Simulation summary

wurtzite BAs (P63mc) (-1% biaxial strain in the (0001) plane) was studied in WC, where its strain energy equals 3.728 meV atom⁻¹ and its avg. in-plane stress (+ = tension) equals -4.064 GPa.

SnGaIn10 (C2) (+2.4% biaxial strain in the (001) plane) was studied in PBE (remark: doubtful), where its strain energy equals 1.596 meV atom⁻¹.

AlSc2YN4 (C2/m) (+2% biaxial strain in the (100) plane, other dimensions held) was studied in PET-OMat-S (machine-learned potential), where its strain energy equals 12.49 meV atom⁻¹ and its avg. in-plane stress (+ = tension) equals 8.072 GPa.

Hf2SrBaO6 (P4/mmm) (+1.6% biaxial strain in the (001) plane) was studied in PBE, where its strain energy equals 7.951 meV atom⁻¹ and its avg. in-plane stress (+ = tension) equals 5.419 GPa.

Within MACE-MPA-0 (machine-learned potential), SnSi4C (P3m1) (-1.6% biaxial strain in the (0001) plane) (remark: doubtful: it relaxed to a cell whose proportions differ from the given one's by over 8%) is found to have a strain energy of 0.603 meV atom⁻¹ and an avg. in-plane stress (+ = tension) of -0.170 GPa.

L12 Cu3Pd (+2% biaxial strain in the (111) plane) was studied in PET-OMAD-S (machine-learned potential), where its strain energy equals 8.533 meV atom⁻¹ and its avg. in-plane stress (+ = tension) equals 5.259 GPa.

InOBr (Pmmn) (+4.5% uniaxial strain along [010], other dimensions held) was studied in PBE+D3(BJ), where its strain energy equals 12.10 meV atom⁻¹ and its uniaxial stress σ (positive in tension) equals 3.898 GPa.

zinc-blende GaAs (F-43m) (-0.8% uniaxial strain along [110]) was studied in PBE+D3(BJ), where its strain energy equals 0.509 meV atom⁻¹ and its uniaxial stress σ (positive in tension) equals -0.884 GPa.

Within GFN1-xTB (tight binding), Ni3CoSi4 (Pm) (+3% biaxial strain in the (010) plane) is found to have a strain energy of 7.615 meV atom⁻¹ and an avg. in-plane stress (+ = tension) of 3.166 GPa.

Within LDA, Si3H (P-3m1) (-2% biaxial strain in the (0001) plane) is found to have a strain energy of 8.904 meV atom⁻¹ and an avg. in-plane stress (+ = tension) of -4.235 GPa.

A 2D sheet of WSTe (-1% biaxial strain in its plane) was studied in r2SCAN, where its strain energy equals 3.328 meV atom⁻¹ and its mean normal membrane stress (tension positive) equals -1.520 N/m.

Within SevenNet-l3i5 (machine-learned potential), Al2Ga3InN6 (Pm) (+1% uniaxial strain along [010]) is found to have a strain energy of 0.887 meV atom⁻¹ and a uniaxial stress σ (positive in tension) of 2.301 GPa.